Simulation summary

[DFT-r2SCAN] La3Pd2Sn3 (No. 63), (001)-oriented surface: surface energy = 0.8 J/m²
[Boltzmann equation in r2SCAN+U, with Ca's mass set to 24.3] CaNb4VO12 (P1), temperature: 300, mass of: Ca, mass: 24.3: mean width of the phonons, as a share of their frequency, at 300 K by the Boltzmann equation in r2SCAN+U, with one element's mass changed = 2.87 %, share of the lattice thermal conductivity that is tunnelling between modes at 300 K by the Boltzmann equation in r2SCAN+U, with one element's mass changed = 16.89 %, share of the heat-carrying phonons' scattering that is by four-phonon collisions at 300 K by the Boltzmann equation in r2SCAN+U, with one element's mass changed = 7.5 %, free path beyond which half of the heat is carried at 300 K by the Boltzmann equation in r2SCAN+U, with one element's mass changed = 27.8 nm